Simulation summary

## ZnPdF4 (I-4)
DFT-PBEsol results
single-crystal elastic constant C11: 46.50 GPa
single-crystal elastic constant C12: 0.51 GPa
single-crystal elastic constant C13: 16.14 GPa
single-crystal elastic constant C33: 10.76 GPa
single-crystal elastic constant C44: 6.50 GPa

## Ga2AlAsBi2 (P3m1)
HISS results
theoretical energy band gap: 0.0 eV

## MnCrNb2 (Fm-3m)
MACE-MPA-0 (machine-learned potential) results
volume per atom: 15 Å³/atom

## calcium ferrite-type In2SrO4, biaxial ε_∥ = -2%, (010) plane
r2SCAN+D3(BJ) results
theoretical smallest valence-to-conduction band gap at the same k-point: 2.709 eV
experimental value: unstrained In2SrO4 (tunnel structure, Pnma): band gap 3.6 eV

## RhKF6 (R-3), at a pressure of 15 GPa
PET-OMat-S (machine-learned potential) results
volume per atom: 11 Å³/atom

## ZnCu2SiSeSTe2 (Cm)
DFT (LDA) results
volume per atom: 22 Å³/atom

## Sc3CuRh2Ga3 (P-62m)
DFT-r2SCAN results
volume per atom: 16 Å³/atom

## AcLiPH (P4/nmm)
SevenNet-0 (machine-learned potential) results
volume per atom: 18 Å³/atom